[r2SCAN] WRhBiO6 [P3]: ΔE_f = -1.63 eV atom⁻¹